Calculated properties

Compound  Symmetry  System  Functional  Remark  CBM depth below vacuum [eV]
SrMg2As2  P-3m1  (11-20) surface plane, 13.2 Å film  HISS  -  2.6
RbCl2F  P4/mmm  (110) surface plane, 11.2 Å film  WC  -  3.7
Ag2SnSe3  Cmc2_1  (010) surface plane, 7.3 Å film  HSE06  -  4.4
KSmPdO3  C2/m  (100) surface plane, 6.3 Å film  r²SCAN  doubtful: the cell isn't fully relaxed  2.8
MgZn5O6  C2/m  (100) surface plane, 19.1 Å film  LDA  -  4.4
In2F3  C2/m  (110) surface plane, 8.2 Å film  r²SCAN  -  3.6
zirconium disulphide  -  Se_S in a sheet, 5.56% Se  HSE06  -  5.0
YNbIr2Sb2  Pmn2_1  (010) surface plane, 9.0 Å film  revTPSS  -  3.3
PbCdSnTe3  Imm2  (100) surface plane, 4.4 Å film  vdW-DF2  -  4.1
BaV2F12  P1  sheet, 2 layers  vdW-DF  -  6.8
Cd2ZnSe3  -  (110) film, about 8 Å thick ({21-30} on the underlying hexagonal axes), with S for the outermost Se  HSE12  -  3.6
Cu2HfSe2Te  C2/m  (110) surface plane, 11.5 Å film  r²SCAN+rVV10  -  4.4
lanthanum scandium oxide  P-6m2  (11-20) surface plane, 14.8 Å film  HSE06  -  3.8
Ti3Te4  C2/m  (110) surface plane, 7.1 Å film  MVS  -  4.7
CsGaCl3  P-1  (010) surface plane, 19.9 Å film  PBEsol+D3(BJ)  -  2.1
magnesium telluride  Pmmn  (010) surface plane, 7.0 Å film  SCAN+rVV10  -  3.2
K2HgSnSe4  I-42m  (100) surface plane, 12.0 Å film  PBEsol  -  3.9
ScSb3Se4Te2  Pm  sheet, 2 layers  HSE06+D3  doubtful  3.6
ordered Mg0.5Zn0.5Se  Pmc2_1  (010) surface plane, 21.3 Å film  PBEsol  -  4.0
KGeO6I  P312  (11-20) surface plane, 7.6 Å film  LDA  -  5.6
rubidium hexafluoridobromate(V)  R-3m  (11-20) surface plane, 11.7 Å film  TASK  -  3.6
In2Ga3As3Sb2  Imm2  (100) surface plane, 4.2 Å film  HSE06  -  3.5
MgV4S8  F-43m  (001) surface, 9.7 Å film  HLE16  -  7.4
SrAgCrTe3  P21/m  (010) surface, 8.4 Å film  r²SCAN+rVV10  -  4.5
KGaSe2  C2/c  (001) surface, 21.4 Å film  r²SCAN+rVV10  -  2.6
SrW2O6  C2/m  (010) surface plane, 13.2 Å film  LDA  -  4.9
ordered In0.5Al0.5Se  C2/c  (001) surface plane, 17.2 Å film  HSE06  -  3.8
Sc2InN3  Pmmn  (010) surface plane, 9.1 Å film  WC  -  2.8
Pb4CdSTe4  R-3m  (11-20) surface, 8.8 Å film  LDA  -  3.9
KCuTe  P63/mmc  (11-20) surface, 4.4 Å film  PBEsol  -  2.0
Si2GeSn  Ama2  (100) surface, 12.1 Å film, hydrogen-capped  HSE06  -  3.5
GaAl3P2Sb2  Cm  (010) surface plane, 6.2 Å film  TM  -  5.0